Simulation summary

compound; symmetry; system; functional; remark; result
ScVO₄; Cmcm; Si substitutional on vanadium (Si_V), at the chemical potential limit most favorable to the defect; r2SCAN with HSE06 band edges; further charges may be stable; "formation energy at the VBM for charge state 0 2.33 eV; formation energy at the VBM for charge state -1 3.71 eV"
Nb₃Mn; Immm; -; r2SCAN with spin–orbit coupling; -; "magnetocrystalline anisotropy coefficient 0.30 MJ/m³; anisotropy energy E_ani 0.13 meV per magnetic atom"
CaAu₂Al; Pnma; recoil-free γ-ray resonance absorption by gold-197; r²SCAN; -; "electric quadrupole splitting at the gold nucleus -2.96 mm/s; electric field gradient V_zz at Au -25.2 ×10²¹ V/m²; Au-site field-gradient asymmetry parameter 0.82"
Tb₃Cu₃Sb₄; I-43d; -; GW (G0W0@r2SCAN); 4f levels left out; computed direct band gap 0.66 eV
SrPtZn; P4/nmm; -; r²SCAN; -; "electric field gradient V_zz at Pt -6.87 ×10²¹ V/m²; Pt-site field-gradient asymmetry parameter 0.00"
CaIrSn₅; P4/mmm; -; r²SCAN; -; "electric field gradient V_zz at Ir 8.43 ×10²¹ V/m²; Ir-site field-gradient asymmetry parameter 0.00"
P63/mmc NiSb(0001) on P42/nmc Zn3P2(101); -; -; r2SCAN+rVV10; -; interface dipole Δ 0.32 eV
CaLa₂S₂F₄; I4/mmm; positive charge carriers (holes); HSE06 with spin–orbit coupling; -; (S²σ/τ)_max at room temperature subject to abs(S) ≥ 100 μV/K 7.6 ×10¹⁰ W/(m K² s)